Formula, Symmetry, Functional, Magnetic moment per atom [μ_B/atom]
ZnFeGe2O6, C2/c, r²SCAN+U, 0.00